## SnTeSe4 (space group C2/m)
optB88-vdW results
volume: 27.9 Å³/atom

## NbPt (space group Pmma), +1.8% shear strain between [010] and [001]
GGA-PBEsol results
calculated band gap: 0.00 eV
experiment: unstrained NbPt (phase not stated): band gap = 0 eV (a metal, no gap)

## InScAu2Si2 (space group P-6m2)
PET-OMAD-S (machine-learned potential) results
bulk modulus: 99 GPa

## KSnFI2 (space group P21/m)
LDA results
formation energy: -1.72 eV/atom

## MgCdV2O7 (space group C2)
SCAN results
remark: doubtful: it includes the strain energy of another functional's geometry
energy of mixing from Cd2V2O7 and Mg2V2O7 in the C2/m structure: 0.931 meV/atom

## CsBaIrH6 (space group F-43m)
r2SCAN+SOC results
hole mass (harmonic mean over directions): 7.367 m_e

## α-rhombohedral boron, [11-20] axis strained by +1.5%, remaining dimensions unchanged
r²SCAN results
energy relative to the unstrained cell: 2.134 meV/atom
uniaxial stress, positive in tension: 6.378 GPa

## Sc2S (space group P-3m1), uniaxial strain ε = +2.4% along [1-100]
r²SCAN results
lowest optical phonon at the zone centre (negative if imaginary): 177.2 cm⁻¹